DFT results

## SSeSi [I2_12_12_1]
LAK results
remark: doubtful: it includes the strain energy of another functional's geometry
E_mix (ref. SiS2 and SiSe2, both I-42d): 8.514 meV per atom